| Formula | Theory | Remark | Diffusion barrier of the Zn_RhV_Rh pair along [1-10] [eV] | Diffusion barrier of the Zn_RhV_Rh pair along [11-1] [eV] | Zn interstitial(cy) migration barrier along [1-10] [eV] |
|---|---|---|---|---|---|
| Zn diffusion along the fcc Rh Σ3[1-10](112) STGB | GGA-PBEsol | the same calculation in r2SCAN missed its lab check | 1.06 | 1.05 | 0.95 |